Calculated properties

Q: What does r2SCAN+rVV10 give for one Xe atom in a-GeSe2 (TS geometry at one supercell's bottleneck, centred 2.17 Å from the nearest atom of the empty host, with a closest Xe–Se contact of 3.50 Å) (remark: a learned potential made the glass; the top is approximate, as no saddle converged)?
A: The Bader charge of Xe is 0.00 e, the largest displacement of an atom of the glass is 1.81 Å and the strain energy of the glass is 0.93 eV.